DFT results

Calculations on the (0001) face of hexagonal Pd$_3$In (space group P6$_3$/mmc, no. 194) (20.4 Å film) with MS-PBEl yield a work function of 4.72 eV.
With DFT (r2SCAN), we obtain for hexagonal Zr$_6$ZnSb$_2$ (space group P$\bar{6}$2m, no. 189) a lattice constant a of 7.700 Å, a lattice constant c of 3.851 Å, a density of 7.191 g/cm³, a mean distance to the nearest neighbour of 2.866 Å and a mean distance from Sb to its 9 nearest neighbours of 3.012 Å.
Calculations on rhombohedral Sc$_4$PdNi$_2$Zn (space group R$\bar{3}$m, no. 166) with PET-OMat-S (machine-learned potential) (remark: without LO-TO splitting) yield a top optical phonon of 240 cm⁻¹.
Calculations on rhombohedral Fe$_3$CoNi (space group R3m, no. 160) with EAM (force field) (remark: not the ground state) yield an elastic constant C44 of 38.06 GPa, a Poisson's ratio (Hill average) of 0.365, a longitudinal speed of sound in a polycrystal of 4.833 km/s, a transverse speed of sound in a polycrystal of 2.225 km/s and an elastic Debye temperature of 332.0 K.
With r²SCAN+rVV10, we obtain for a substitutional cadmium impurity at the nickel site (Cd$_{\mathrm{Ni}}$) in Cr3Si-type V$_3$Ni (1 in 8) a density of states within about 0.4 eV of the Fermi level of 1.278 states/eV per atom.
Calculations on the (110) face of tetragonal HfAg$_4$Zn$_5$ (space group P4/mmm, no. 123) (8.7 Å film) with r²SCAN+D3(BJ)-ATM yield a work function of 4.39 eV.
Calculations on the (11$\bar{2}$0) face of rhombohedral ordered Cd$_{0.5}$Hg$_{0.5}$S$_{0.25}$Te$_{0.75}$ (space group R3m, no. 160) (11.2 Å film) with HSEsol yield an electron affinity of 4.42 eV.
Calculations on a neutral Mo-on-Ge antisite (next to 4 Ge, 3 Mo and 1 Ta) in TaMo3Ge7Si (space group Pm) (24-atom cell, from the pure elements) with hybrid DFT (HSE06) (remark: doubtful: it includes the strain energy of another functional's geometry) yield a defect formation energy of 2.21 eV.
With DFT (r2SCAN), we obtain for a substitutional tungsten impurity at the tantalum site (WTa) (15-fold site) in orthorhombic Ta$_4$Cr$_3$ (space group Cmmm, no. 65) (1 in 16) a lattice constant a of 4.868 Å, a lattice constant b of 8.429 Å, a lattice constant c of 5.206 Å, a mean distance from the doped site to its 15 nearest neighbours of 2.970 Å and a change in volume per atom of -0.543 %.
Calculations on the neutral oxygen vacancy (VO) (site 1 of 3) in monoclinic nickel diselenite (NiSe$_2$O$_5$) (space group C2/c, no. 15) (32-atom cell) with hybrid DFT (HSE06) yield a computed widest gap near the Fermi level of 2.995 eV, a computed gap between filled and empty levels of 2.995 eV, a net spin moment of the cell of 0.000 μB and a largest spin moment on one atom of 1.772 μB.
Calculations on the neutral copper vacancy (VCu) in tetragonal Ag$_4$CuIn (space group P4/mmm, no. 123) (24-atom cell, from the pure elements) with r²SCAN+D3(BJ) yield a defect formation energy of 0.45 eV.
Calculations on the neutral zinc vacancy (VZn) (site 2 of 3) in tetragonal ordered Mg$_{0.125}$Zn$_{0.875}$O (space group I$\bar{4}$2m, no. 121) (32-atom cell, from the pure elements) with SevenNet-l3i5 (machine-learned potential) yield a defect formation energy of 5.34 eV.
Calculations on the (10$\bar{1}$0) face of hexagonal Co$_3$Ni$_3$Cu (space group P6$_3$/m, no. 176) (11.3 Å film) with DFT (PBEsol) yield a net moment of 1.01 μB per atom.
With DFT (r2SCAN), we obtain for the (110) face of orthorhombic Y$_2$Cu$_2$Ga (space group Cmmm, no. 65) (11.6 Å film) a work function of 3.02 eV.
Calculations on a substitutional gallium impurity at the indium site (GaIn) (site 1 of 2) in monoclinic In$_4$BSb$_5$ (space group Cm, no. 8) (1 in 12) with DFT (PBEsol) yield a density of states within about 0.4 eV of the Fermi level of 0.084 states/eV per atom.
With vdW-DF2, we obtain for monoclinic Sc$_3$TaNb$_2$C$_6$ (space group C2/m, no. 12) a computed band gap of 0.00 eV.